Computed values

1. Zr2MoSiC4 (space group P3m1): vdW-DF3-opt2 atomic volume 14.0 Å3/atom
2. TiInBr6 (space group R-3): hybrid DFT (HSE06) atomic volume 29.4 Å3/atom
3. Cu2ZnHfS4 (space group I-4): r2SCANh atomic volume 19.8 Å3/atom
4. Ta2MoS2Se4 (space group P3m1): r2SCAN+rVV10 atomic volume 21.5 Å3/atom